Calculated properties

Compound  Space group  Theory  Result
Ta3GaC2  P63/mmc, No. 194  DFT (r2SCAN)  density ρ 13.44 g cm⁻³; energy relative to the most stable decomposition products -23 meV per atom; cohesion energy 7.63 eV/atom; N(EF) 0.08 per eV per atom
Eu2CuZnSn2  P3m1, No. 156  DFT (r2SCAN)  density ρ 7.47 g cm⁻³; energy relative to the most stable decomposition products 17 meV per atom; cohesion energy 3.27 eV/atom; N(EF) 0.85 per eV per atom
La3ZrSb5  P63/mcm, No. 193  DFT (r2SCAN)  density ρ 7.13 g cm⁻³; energy relative to the most stable decomposition products 3 meV per atom; cohesion energy 4.59 eV/atom; N(EF) 0.37 per eV per atom
MnPt5As  P4/mmm, No. 123  DFT (r2SCAN)  density ρ 16.59 g cm⁻³; energy relative to the most stable decomposition products -6 meV per atom; cohesion energy 5.36 eV/atom; N(EF) 0.40 per eV per atom
MgNiRh2B  P4/mmm, No. 123  DFT (r2SCAN)  density ρ 7.82 g cm⁻³; energy relative to the most stable decomposition products 77 meV per atom; cohesion energy 5.09 eV/atom; N(EF) 0.41 per eV per atom
BaUF6  C2  DFT (r2SCAN)  density ρ 6.97 g cm⁻³; energy relative to the most stable decomposition products -9 meV per atom; cohesion energy 5.72 eV/atom
Hf3Ir3B2As  P-6, No. 174  DFT (r2SCAN)  density ρ 15.60 g cm⁻³; cohesion energy 7.07 eV/atom; N(EF) 0.441 per eV per atom
EuPdSi  P213  DFT (r2SCAN)  density ρ 7.17 g cm⁻³; cohesion energy 4.50 eV/atom; N(EF) 0.48 per eV per atom